Sc5RuRh4 (P4/mmm, no. 123) was studied in DFT-r2SCAN, where its average Bader volume per Sc atom equals 10.1 Å3, its average Bader volume per Ru atom equals 22.8 Å3 and its average Bader volume per Rh atom equals 22.9 Å3.

Ce2Np2S7 (Imm2, no. 44) was studied in DFT-r2SCAN, where its shortest Np–S bond length equals 2.72 Å and its shortest Ce–S bond length equals 2.76 Å.

Within DFT-r2SCAN, Cu2TiAl (P63/mmc) is found to have a mean net atomic charge of Cu from Bader analysis of -1.43 e, a mean net atomic charge of Ti from Bader analysis of 1.40 e and a mean net atomic charge of Al from Bader analysis of 1.46 e.

CaHfTiPt2 (I-4m2, no. 119) was studied in DFT-r2SCAN, where its bulk modulus B0 equals 120 GPa.

hexagonal HfRuP was studied in DFT-r2SCAN, where its plasma energy equals 2.99 eV, its rms electron group velocity at EF equals 2.61 ×10⁵ m/s, its ρ0 × λ equals 16.2 ×10⁻¹⁶ Ω m², its min. plasma freq. equals 1.95 eV, its ωp,max equals 4.37 eV and its electrical resistivity times electron mean free path (ρ·λ) for transport along the best axis equals 7.89 ×10⁻¹⁶ Ω m².

KMnBr2F (P4/mmm, no. 123) was studied in r2SCAN+U+rVV10, where its energy separation to the next valence band of the same spin equals 0.12 eV.

Rb2CdCr2O8·2H2O (P-1) was studied in DFT-r2SCAN, where its G equals 12.6 GPa, its E equals 33.6 GPa, its Poisson's ratio equals 0.33, its mass per unit volume equals 3.48 g/cm³, its bulk modulus under hydrostatic loading equals 30.7 GPa and its Ranganathan–Ostoja-Starzewski anisotropy index equals 1.7.

Within DFT-r2SCAN, LaMg4Pt (Pmma, no. 51) is found to have a spectral width of the indefinite-permittivity range of 0.00 eV and a ⟨ε2^inter⟩ (800–2500 nm) of 40.